DFT results

HSE06 gives Ti incorporated on the Zr sublattice adjacent to Y incorporated on the Zr sublattice in monoclinic ZrO2 (charge 0, spin 1/2, about C1 symmetry, nucleus: O with 1 Ti at 1.86 Å, 1 Zr at 2.14 Å and 1 Y at 2.47 Å, 2.33 Å from the atom with the most spin) (remark: a lower, rearranged state exists) an isotropic ¹⁷O hyperfine coupling a of -30.9 MHz, an axial ¹⁷O hyperfine coupling b (A∥ = a + 2b) of -34.3 MHz, a quadrupole coupling eQVzz/h of ¹⁷O of -3.25 MHz, a field-gradient asymmetry η of 0.88, a net spin on the atom (in its Voronoi cell) of 0.210 electrons and a net s spin on the atom (in its PAW sphere) of 0.005 electrons. rev-vdW-DF2//r2SCAN+rVV10 gives the etch step (*O)2Si(OH)2 + HF(g) + NH3(g) → (*O)2SiF(OH) + H2O(g) + NH3(g) (HF replacing OH, with NH3 as the proton's relay) on amorphous SiO2 with 4.1 OH per nm² (at a site where one Si atom starts bonded to O at 1.60, O at 1.63, O at 1.64, O at 1.64 Å, 1.45 nm² cell) (remark: r2SCAN+rVV10 missed its lab check on barriers; one patch of a glass that a learned potential made; one site of one small amorphous model; the surface is metastable, as it has a lower form) an activation barrier (from the adsorbed state) of 0.92 eV, a transition-state energy (relative to the separated reactants) of -0.89 eV, a reverse barrier (from the adsorbed products) of 0.11 eV and an overall barrier (largest rise from any state to a later one, desorption included) of 1.62 eV.